Simulation summary

| Crystal | Symmetry | Case | Method | Remark | Result |
|---|---|---|---|---|---|
| lithium iron copper oxide (Li$_{2}$FeCuO$_{4}$) | I$\bar{4}$m2 | -1.5% [001] uniaxial strain, lateral dimensions fixed | PBEsol | - | DOS within ~0.2 eV of E$_{F}$ 0.579 states/eV per atom; spin polarization ratio near the Fermi energy -27.66 %; largest on-site spin moment 2.783 μ_B; strain energy 1.295 meV atom⁻¹; uniaxial stress σ (positive in tension) -2.278 GPa |
| SnGe | P63mc | -1.2% uniaxial strain along [0001] | r²SCAN | - | DOS within ~0.2 eV of E$_{F}$ 0.018 states/eV per atom; strain energy 1.546 meV atom⁻¹; uniaxial stress σ (positive in tension) -1.421 GPa |
| Se | C2/m | at 1 gigapascals | TPSS | doubtful | DOS within ~0.2 eV of E$_{F}$ 0.139 states/eV per atom |
| tantalum tungsten molybdenum silicide (TaWMoSi$_{6}$) | Cm | applied [100]–[010] shear of +4.5% | PBEsol | - | DOS within ~0.2 eV of E$_{F}$ 0.253 states/eV per atom; strain energy 17.90 meV atom⁻¹; stress in shear 9.257 GPa |